First-principles data

The (110) surface of SrCaO2 (P4/mmm) (22.3 Å film) was studied in r2SCAN+D3(BJ)-ATM, where its calculated direct gap Eg,dir equals 3.029 eV.

Within HISS, HgCuSI (010) (Pna21) (t_film = 8.3 Å) is found to have a calculated direct gap Eg,dir of 2.541 eV.